Simulation summary

1. α-cristobalite SiO2(101) with 4.9 single silanols per nm², reaction O-Hf(MeCp)2(OMe)* + H2O → O-Hf(MeCp)(OH)(OMe)* + MeCpH (co-reactant's ligand exchange; following O-H* + Hf(MeCp)2Me(OMe) → O-Hf(MeCp)2(OMe)* + CH4; the grafted Hf is bonded to one O of the surface), 1.63 nm² cell: rev-vdW-DF2//r2SCAN+rVV10 (remark: r2SCAN+rVV10 missed its lab check on barriers; a higher saddle may lie on the way) energy barrier measured from the adsorbed state 1.13 eV, apparent barrier referenced to separated reactants 0.43 eV, reverse activation energy from the adsorbed products 0.81 eV, energetic span of the reaction path, desorption included (largest rise from any state to a later one) 1.13 eV
2. aqueous cleavage of the Si-N bond of Si(OH)3-NH2 (a cluster model of silicon nitride) by water (helped by NH4⁺), 3 extra explicit H2O, [etchant] = 1 M, associative pathway: ωB97M-V/C-PCM//B3LYP-D4 (remark: this method missed its lab check) Gibbs energy change ΔG for forming the prereaction complex from the separated reactants at 25 °C 26.9 kJ/mol, ΔG at 25 °C from the separated reactants to the first transition state (Si–O bond formation with hydrogen transfer) 41.4 kJ/mol, relative Gibbs energy of intermediate 1 (adduct, 25 °C, separated reactants = 0) 33.8 kJ/mol, ΔG(TS2, 2 H transfers) vs. separated reactants at 25 °C 33.5 kJ/mol, free energy of intermediate 2 (an adduct) with respect to the isolated reactants at 25 °C 0.1 kJ/mol, Gibbs free energy change from the isolated reactants to transition state 3 (silicon–nitrogen bond scission) at 25 °C 6.8 kJ/mol